monoclinic C12H8N2O7S in Cc / r2SCAN+rVV10 shifted to the HSE06 gap / refractive index n for 589 nm light polarised at 17° to the c axis 1.73 / refractive index along the b axis at 589 nm 1.92 / index of refraction at 589 nm along a principal axis tilted 22° from a 1.96
cubic Np3AgTl4O12 in Im-3m / r2SCAN+U / shortest Np–O bond length 1.91 angstrom / shortest Ag–O bond length 2.40 angstrom / shortest Tl–O bond length 3.04 angstrom
triclinic Nb2Rb4Si8O23 in P-1 / HSE06 / theoretical minimum direct band gap 5.73 eV / theoretical band-gap energy (incl. SOC) 5.72 eV
monoclinic InMnCl3 in C2/m / r2SCAN+U+rVV10 / theoretical band gap 3.0 eV
monoclinic ZrBa2S4 in P2_1/m / r2SCAN+rVV10 / occupation n_5p per Ba atom 6.0 / mean energy of the filled barium 5p states measured from the valence band edge -11.92 eV / occupation n_4d per Zr atom 2.8 / occupation n_3p per S atom 5.0 / mean energy of the filled sulfur 3p states measured from the valence band edge -1.37 eV
AgAu5Bi in P4/mmm / r2SCAN / ΔHf 0.0 eV atom⁻¹
orthorhombic PtRh2V in Amm2 / r2SCAN / V 3d PDOS at EF (states/eV/V atom) 0.67 / Rh 4d PDOS at EF (states/eV/Rh atom) 0.82 / Pt 5d PDOS at EF (states/eV/Pt atom) 0.56
SrP6N12H4 in Fmm2 / r2SCAN / a-axis hole mass mh,a 3.5 m_0 / mh* (∥ b) 4.8 m_0 / c-axis hole effective mass 6.7 m_0
monoclinic (NH4)2HPO3·H2O in P2_1/c / r2SCAN+rVV10 / volume 9 Å³ per atom
monoclinic Cu6Pd2Ni in C2/m / r2SCAN / elastic stiffness constant C44 91.3 GPa / elastic stiffness constant C55 85.7 GPa / elastic stiffness constant C66 90.3 GPa / elastic stiffness constant C15 -1.1 GPa / elastic stiffness constant C25 3.7 GPa / elastic stiffness constant C35 -2.1 GPa
tetragonal Pd2NiCo in P4/mmm / r2SCAN / unscreened Drude plasma energy 6.55 eV / minimum Drude plasma frequency over polarization directions 6.27 eV / −ε′/ε″ (633 nm) 0.57 / solar absorptance at zero transmittance 30 % / visible light transmittance of a 10 nm film 20 % / hyperbolic bandwidth 0.00 eV
hexagonal CuNa5As2 in P6_3/mmc / r2SCAN / formation energy relative to the convex hull 19 meV atom⁻¹ / atomisation energy per atom 2.37 eV atom⁻¹ / D_calc 2.86 g/cc
Ir2GeSb in Pmc21, 193Ir Mössbauer spectrum / r2SCAN / average isomer shift relative to Ir metal -1.03 mm/s
K3Ag2HgF9 in C2/m / r2SCAN / theoretical band gap 0.0 eV
monoclinic Li2Mn(SO4)2·2H2O in P2_1/c / r2SCAN+U+rVV10 / conduction-band effective mass along c 0.56 m_0 / electron effective mass along b 0.64 m_0 / effective electron mass along a* 0.70 m_0
hexagonal Ga4Y3Ge2 in P-62m / r2SCAN / average Bader volume per Y atom 16.3 Å³ / average Bader volume per Ga atom 20.3 Å³ / average Bader volume per Ge atom 26.3 Å³